| Compound | Symmetry | Theory | Average longitudinal optical (LO) phonon energy [meV] |
|---|---|---|---|
| lanthanum zirconium selenide (La2ZrSe5) | #62 | r2SCAN+rVV10 and r2SCAN | 24 |
| La3AgGeS7 | P63 | r²SCAN | 32 |
| Ag2 S4 Si1 Sn1 | #31 | r²SCAN | 27 |
| gold gallium selenide (AuGaSe2) | #84 | r2SCAN+rVV10 and r2SCAN | 27 |